Calculated properties

According to PBEsol, V substituting for W (14-fold site) in Ta3W4Cr (space group P4/mmm) (1 in 16) has a substitution energy E_sub of 0.0 eV.
According to HSE06, Y substituting for Ag in L12 Pt3Ag (space group Pm-3m) (1 in 8) has a substitution energy E_sub of -4.3 eV.
According to PBEsol, B substituting for C in NbTa4C4 (space group I4/m) (1 in 16) has a substitution energy E_sub of 0.3 eV.
According to HSE06, Bi substituting for Mg (6-fold site) in Mg2Mo3O8 (space group P63mc) (1 in 4) (remark: doubtful: it includes the strain energy of another functional's geometry) has a substitution energy E_sub of 4.6 eV.
At the rSCAN level, Al substituting for Si in InSiS3 (space group P-31m) (1 in 6) (remark: doubtful: it includes the strain energy of another functional's geometry) shows a substitution energy E_sub of 0.2 eV.
At the PBEsol level, Zr substituting for Ti in CuNi2Ti (space group Pmmn) (1 in 8) shows a substitution energy E_sub of 0.2 eV.
At the r²SCAN level, Te substituting for In in InBi (space group P4/nmm) (1 in 16) (remark: doubtful) shows a substitution energy E_sub of 0.6 eV.
According to SevenNet-0 (machine-learned potential), Zn substituting for Al (next to 9 Al and 3 Cu) in Al3Cu2Ag3 (space group R3m) (1 in 12) has a substitution energy E_sub of 0.1 eV.
At the LDA level, Li substituting for Ag in delafossite GaAgO2 (space group R-3m) (1 in 7) (remark: doubtful: it includes the strain energy of another functional's geometry) shows a substitution energy E_sub of -2.1 eV.
According to r2SCAN+SOC, Ta substituting for Zr in Zr2V3Cr (space group R-3m) (1 in 8) has a substitution energy E_sub of -0.4 eV.
According to LDA, V substituting for Co in C15 NbCo2 (space group Fd-3m) (1 in 16) has a substitution energy E_sub of -0.3 eV.
According to rMS-RPBEl, I substituting for Cl (1-fold site) in K2NbCl6 (space group P4/mnc) (1 in 24) (remark: doubtful: it includes the strain energy of another functional's geometry) has a substitution energy E_sub of 1.0 eV.
According to HSE06, Pb substituting for Sb in AgCuSb (space group P4/nmm) (1 in 8) (remark: doubtful: it includes the strain energy of another functional's geometry) has a substitution energy E_sub of 0.3 eV.
At the PET-MAD-S 1.6 (machine-learned potential) level, Ge substituting for Si (site 7 of 10) in Sn2Si5 (space group P1) (1 in 20) shows a substitution energy E_sub of -0.1 eV.
At the r²SCAN level, Bi substituting for Ge in La4GeAs2 (space group I-42d) (1 in 4) shows a substitution energy E_sub of -0.1 eV.
According to r2SCAN+D3(BJ), Pt substituting for Sb in Sb2Se2Te (space group R-3m) (1 in 26) has a substitution energy E_sub of 0.6 eV.